Q: What does DFT (r²SCAN) give for Fe$_4$SrBaO$_8$ in P$\bar{3}$1m (start: r²SCAN)?
A: The band gap of the r2SCAN run from which G0W0 starts is 2.79 eV.

Task: estimate the DFT (r²SCAN) result for Ruddlesden-Popper Sr3Fe2O6 in I4/mmm (start: r²SCAN).
Answer: band gap of the r2SCAN run from which G0W0 starts 1.85 eV

Q: What does DFT (r²SCAN) give for NiCs$_2$O$_2$ in I4/mmm (start: r²SCAN)?
A: The band gap of the r2SCAN run from which G0W0 starts is 2.17 eV.

Task: estimate the DFT (r²SCAN) result for Ni4TiGeO8 in F-43m (start: r²SCAN).
Answer: band gap of the r2SCAN run from which G0W0 starts 2.36 eV

Q: What does DFT (r²SCAN) give for iron(III) niobate in C2/m (start: r²SCAN)?
A: The band gap of the r2SCAN run from which G0W0 starts is 1.83 eV.

Task: estimate the DFT (r²SCAN) result for Co$_3$O$_2$F$_4$ in P2$_1$/c (start: r²SCAN).
Answer: band gap of the r2SCAN run from which G0W0 starts 0.44 eV

Q: What does DFT (r²SCAN) give for VMnO$_4$ in Imma (start: r²SCAN)?
A: The band gap of the r2SCAN run from which G0W0 starts is 1.14 eV.

Q: What does DFT (r²SCAN) give for AlVO3 in R-3 (start: r²SCAN)?
A: The band gap of the r2SCAN run from which G0W0 starts is 0.82 eV.